At the r²SCAN+rVV10 level, GdPdBi in F-43m shows a volume of 25 Å³/atom.